Calculated properties

ZrOs/GaN(10-10) contact by r2SCAN with HSE06 band edges (remark: this method failed its lab check) => electron Schottky barrier 0.80 eV, hole Schottky barrier 2.35 eV
TaRuSb(110) (F-43m) on a BaNb2O6(010) (C2221) substrate by r2SCAN+rVV10 with HSE06 band edges => barrier height for holes going from TaRuSb to BaNb2O6 3.42 eV, barrier height for electrons going from BaNb2O6 to TaRuSb 0.33 eV
RbBr(100) (Fm-3m)/Ba2NF(10-14) (R-3m) stack by r2SCAN+rVV10 => work of separation per unit area 0.25 J/m2, minimum atom–atom distance between film and substrate 3.14 angstrom, dipole potential step across the interface -0.04 eV
Ca3PN(110) (Pm-3m)/CaF2(110) (Fm-3m) stack by r2SCAN+rVV10 => work of separation per unit area 0.99 J/m2, minimum atom–atom distance between film and substrate 2.27 angstrom, dipole potential step across the interface 0.33 eV
GaAs/Ge(001) heterojunction with N replacing an interfacial Ge atom, impurity sheet density 1.55×10¹⁴ cm⁻² by r²SCAN => segregation energy from bulk Ge -0.39 eV
β-Al1.25In0.5Ga0.25O3/β-In0.25Ga1.75O3 on β-In0.25Ga1.75O3(−201) by a dielectric-dependent hybrid + spin-orbit coupling (remark: this method failed a lab check: barrier for holes) => barrier height for holes going from β-Al1.25In0.5Ga0.25O3 to β-In0.25Ga1.75O3 -0.115 eV
Ni(111) on Sc2O3(110) (bixbyite structure) by r2SCAN+rVV10 (remark: this method failed a lab check: a work of adhesion's change between two substrates) => interface separation energy 1.41 J/m2, work of adhesion (capped at twice the metal surface energy) 1.41 J/m2, contact angle θ 116 deg
a-Al2O3 with a V3Ti overlayer by r²SCAN (remark: a learned potential made the glass) => work function of the separated electrode 3.615 eV, work of separation W_sep without relaxation 3.427 J/m2